Computed values

Compound & Symmetry & System & Theory & Work function [eV] \\
\hline
Au-Cu-In compound AuCuIn & I4mm & (100) surface, 8.5 Å thick film & BLYP & 4.04 \\
UGe3 & Pm-3m & (111) surface, 9.6 Å film & mBEEF & 4.21 \\